DFT results

TaPtSi (space group Pnma) / r²SCAN / electronic density of states near the Fermi level (within about 0.4 eV) 0.480 states/eV per atom